DFT results

According to r2SCAN+U, trirutile-type Li2MoF6 has a mean Mo spin magnetic moment including the spin polarization it induces of 2 μB.
At the r2SCAN meta-GGA level, SrTcO3 [No. 74] shows a mean Tc spin magnetic moment including the spin polarization it induces of 2.56 μB.
At the r2SCAN+U level, V(CO3)2 [No. 14] shows a mean V spin magnetic moment including the spin polarization it induces of 1 μB.
According to r2SCAN meta-GGA, rutile-type PdF2 [P42/mnm] has a mean Pd spin magnetic moment including the spin polarization it induces of 2 μB.
According to r2SCAN meta-GGA, BaSrRu2O8 [No. 148] has a mean Ru spin magnetic moment including the spin polarization it induces of 2 μB.
According to r2SCAN meta-GGA, Sr3CoTaO7 [No. 41] has a mean Co spin magnetic moment including the spin polarization it induces of 3.66 μB.
According to r2SCAN meta-GGA, Ni2RuCu [No. 123] has a mean Ni spin magnetic moment including the spin polarization it induces of 0.34 μB and a mean Ru spin magnetic moment including the spin polarization it induces of 0.28 μB.
According to r2SCAN+U, Zn2CrV3O8 [No. 148] has a mean Cr spin magnetic moment including the spin polarization it induces of 3 μB and a mean V spin magnetic moment including the spin polarization it induces of 2 μB.
According to r2SCAN+U+rVV10, FeRu2(CO)6Cl6·2H2O [P21/c] has a mean Fe spin magnetic moment including the spin polarization it induces of 4 μB.
According to r2SCAN meta-GGA, Cs2Ni3RhF12 [R-3m] has a mean Ni spin magnetic moment including the spin polarization it induces of 1.66 μB.
At the r2SCAN+U level, manganotapiolite (MnTa2O6) shows a mean Mn spin magnetic moment including the spin polarization it induces of 5 μB.
According to r2SCAN+U, Tl3Zn2NiF9 [P-3m1] has a mean Ni spin magnetic moment including the spin polarization it induces of 2 μB.
According to r2SCAN+U, Na2CoF4 [No. 55] has a mean Co spin magnetic moment including the spin polarization it induces of 3 μB.
At the r2SCAN meta-GGA level, Mg3Cr3O8 [No. 166] shows a mean Cr spin magnetic moment including the spin polarization it induces of 2.66 μB.
At the r2SCAN meta-GGA level, K3Ag2Zr4F23 [No. 14] shows a mean Ag spin magnetic moment including the spin polarization it induces of 1 μB.
According to r2SCAN+U, Fe2Ta2O7 [No. 12] has a mean Fe spin magnetic moment including the spin polarization it induces of 4 μB.
According to r2SCAN+U, Zn2NiWO6 [No. 14] has a mean Ni spin magnetic moment including the spin polarization it induces of 2 μB.
At the r2SCAN+U level, RbZrVF7 [No. 63] shows a mean V spin magnetic moment including the spin polarization it induces of 3 μB.
According to r2SCAN+U, LiTiP2O7 [No. 4] has a mean Ti spin magnetic moment including the spin polarization it induces of 1 μB.
According to r2SCAN meta-GGA, Sc4CoNi2Rh [R-3m] has a mean Co spin magnetic moment including the spin polarization it induces of 1.67 μB.
At the r2SCAN meta-GGA level, FeSbO2F2 [C2/c] shows a mean Fe spin magnetic moment including the spin polarization it induces of 4.89 μB.
At the r2SCAN+U level, In2GaVO6 [No. 146] shows a mean V spin magnetic moment including the spin polarization it induces of 2 μB.
At the r2SCAN+U+rVV10 level, CsMoCl6 [No. 160] shows a mean Mo spin magnetic moment including the spin polarization it induces of 1 μB.
According to r2SCAN+U, Li3CrO4 [P212121] has a mean Cr spin magnetic moment including the spin polarization it induces of 1 μB.